crystal	space group	system	theory	remark	surface energy [J/m2]
Hf3Si	#221	(111) surface, 4.9-Å-thick slab	GAM	doubtful: it includes the strain energy of another functional's geometry	2.1
MgAgInSe3	#8	(010) surface, 8.5-Å-thick slab	HSE	-	0.3
CoAuIn3	#156	(11-20) surface, 9.0-Å-thick slab	r²SCAN+rVV10	-	1.1
Ta2NbRu	#225	(110) surface, 13.5-Å-thick slab	LDA	doubtful: it includes the strain energy of another functional's geometry	2.9
Pd5In2Ge	#55	(100) surface, 8.4-Å-thick slab	r²SCAN	-	1.0
Ag2Cu3Al8	Cmmm	(110) surface, 13.7 Å film	HSE	doubtful: it includes the strain energy of another functional's geometry	1.1
Ta4W3	#8	(010) surface, 6.4-Å-thick slab	EAM (force field)	-	2.6
Mg2RuGa	P63/mmc	(10-10) surface, 7.5 Å film	r²SCAN+SOC	doubtful: it includes the strain energy of another functional's geometry	1.5
TiRuSi	Pnma	(100) surface, 12.1 Å film	r²SCAN+SOC	-	2.7
AuCoS2	#13	(010) surface, 6.6-Å-thick slab	MACE-MPA-0 (machine-learned potential)	-	0.5
CrNi5	P4/mmm	(110) surface, 5.2 Å film	r²SCAN	doubtful: it includes the strain energy of another functional's geometry	2.3
Zr2TiNbN4	P-6m2	(11-20) surface, 6.1 Å film	r²SCAN+rVV10	doubtful: it includes the strain energy of another functional's geometry	2.7
Ti3AlO	#63	(110) surface, 11.6-Å-thick slab	WC	doubtful: it includes the strain energy of another functional's geometry	2.4
Sn2SbSe4	#43	(100) surface, 10.4-Å-thick slab	GGA-PBEsol	-	0.3
MgLaSn	#129	(100) surface, 4.6-Å-thick slab	HISS	doubtful: it includes the strain energy of another functional's geometry	1.0
YAlCO	#166	(11-20) surface, 5.2-Å-thick slab	HSE	-	2.0
MgZrRh	#62	(001) surface, 8.2-Å-thick slab	HSE	doubtful: it includes the strain energy of another functional's geometry	1.7
ordered Cd0.5Zn0.5O	#36	(010) surface, 12.6-Å-thick slab	GGA-PBEsol	-	1.1
Hf2ZrTiN4	R-3m	(11-20) surface, 4.7 Å film	r²SCAN+rVV10	-	3.3
HfTa2Ge2	#127	(100) surface, 10.4-Å-thick slab	HSE	doubtful: it includes the strain energy of another functional's geometry	2.5
CaMg2P2O8	#147	(10-11) surface, 7.7-Å-thick slab	HSE	-	0.5
HfRh3Ge2	#194	(10-10) surface, 3.7-Å-thick slab	r²SCAN+SOC	doubtful: it includes the strain energy of another functional's geometry	1.9
TiRu5Si4	#123	(101) surface, 11.5-Å-thick slab	HSE	doubtful: it includes the strain energy of another functional's geometry	2.8
YAsSe	#62	(010) surface, 3.9-Å-thick slab	WC	doubtful: it includes the strain energy of another functional's geometry	0.7